PBEsol run on Ga5N2P3 [Imm2] finished: lowest q = 0 optical phonon frequency ν_opt (minus sign if imaginary) = 81.97 cm⁻¹
PET-MAD-S 1.6+D3(BJ) (machine-learned potential) run on Mg5STe4 [I-4m2] finished: lowest q = 0 optical phonon frequency ν_opt (minus sign if imaginary) = 39.45 cm⁻¹
PBEsol run on V2Pt3Zn [P4/mmm] finished: lowest q = 0 optical phonon frequency ν_opt (minus sign if imaginary) = 67.03 cm⁻¹
PET-OMAD-S (machine-learned potential) run on Mg2InBi [Pmmn] finished: lowest q = 0 optical phonon frequency ν_opt (minus sign if imaginary) = 28.93 cm⁻¹
PET-OMAD-S (machine-learned potential) run on TiNb4 [C2/m] finished: lowest q = 0 optical phonon frequency ν_opt (minus sign if imaginary) = 85.75 cm⁻¹
PET-MAD-S 1.6 (machine-learned potential) run on InGa4NAs4 [R3m] finished: lowest q = 0 optical phonon frequency ν_opt (minus sign if imaginary) = 40.99 cm⁻¹
PET-OMat-S (machine-learned potential) run on Au2SiTe4 [I-42m] finished: lowest q = 0 optical phonon frequency ν_opt (minus sign if imaginary) = 35.02 cm⁻¹
MACE-MPA-0 (machine-learned potential) run on Sc3O [R-3c] finished: lowest q = 0 optical phonon frequency ν_opt (minus sign if imaginary) = 134.3 cm⁻¹
PET-OMat-S (machine-learned potential) run on LaGa3 [C2/m] finished: lowest q = 0 optical phonon frequency ν_opt (minus sign if imaginary) = 70.00 cm⁻¹
PET-OMat-S (machine-learned potential) run on In2Ga3P4As [Cm] finished: lowest q = 0 optical phonon frequency ν_opt (minus sign if imaginary) = 53.06 cm⁻¹
PBEsol run on VNi2Ge [P2_1/m] finished: lowest q = 0 optical phonon frequency ν_opt (minus sign if imaginary) = 67.26 cm⁻¹
PET-OMat-S (machine-learned potential) run on TiCo2Al2 [R3m] finished: lowest q = 0 optical phonon frequency ν_opt (minus sign if imaginary) = 66.00 cm⁻¹